First-principles data

mBEEF predicts that CsRbLi₂Zn₂S₄ (C2, No. 5) has an electron effective mass of 0.34 mₑ. BEEF-vdW gives MgHgZn₂Te₄ (Cm, No. 8) an electron effective mass of 0.06 mₑ. LDA (VWN) predicts that CsSnSb (R3m) (remark: doubtful: the gap is so narrow that the bands may be inverted) has an electron effective mass of 0.23 mₑ. PBEsol gives Sr₂HfPtO₆ (C2/m, No. 12) (remark: doubtful) an electron effective mass of 0.48 mₑ. r2SCAN predicts that BaSrMgAs2 (Cmc21) has an electron effective mass of 0.36 mₑ. BEEF-vdW predicts that In₃GaBi₄S₄ (P1, No. 1) has an electron effective mass of 0.17 mₑ. WC gives Cs2PtF4Cl2 (I4/mmm) an electron effective mass of 0.71 mₑ. r2SCAN+D4 gives MgK₂ZnH₄F₂ (I4/mmm, No. 139) an electron effective mass of 0.41 mₑ. HISS predicts that CuAgCdGeS2Te2 (C2) has an electron effective mass of 0.15 mₑ. TASK predicts that BaSrLa₄Zn₂O₁₀ (I422, No. 97) has an electron effective mass of 0.94 mₑ. vdW-DF gives Ga₃BP₄ (P4̄m2, No. 115) an electron effective mass of 0.37 mₑ. HISS predicts that Hg₂Cd₂S₃Te (R3m, No. 160) (remark: doubtful: the gap is so narrow that the bands may be inverted) has an electron effective mass of 0.07 mₑ. mTASK predicts that GaAl₂B₂As₅ (R3m, No. 160) has an electron effective mass of 0.21 mₑ. PBEsol gives Sr₂CdP₂ (P3m1, No. 156) an electron effective mass of 0.06 mₑ. PBEsol predicts that Rb2KCl3 (P-3m1) has an electron effective mass of 0.42 mₑ. LDA gives NaCaBi (F4̄3m, No. 216) an electron effective mass of 0.13 mₑ. SCAN predicts that InAl₂SbAs₂ (P3m1, No. 156) has an electron effective mass of 0.07 mₑ. r2SCAN+SOC gives Cs₂KCoH₆ (Fm3̄m, No. 225) an electron effective mass of 1.08 mₑ. r2SCAN predicts that CsRbSiH₆ (F4̄3m, No. 216) has an electron effective mass of 0.45 mₑ. rMS-RPBEl gives MgCd₂ZnSO₃ (Pm, No. 6) an electron effective mass of 0.19 mₑ. PBEsol gives NaBaCaAgBr₆ (R3, No. 146) an electron effective mass of 0.35 mₑ. PBEsol predicts that CdInGaSiO₆ (R3, No. 146) has an electron effective mass of 0.23 mₑ. optB88-vdW gives SnGeSeTe (P2₁/m, No. 11) an electron effective mass of 0.20 mₑ. r2SCAN predicts that Ag2GaAlSe4 (I-4) has an electron effective mass of 0.14 mₑ.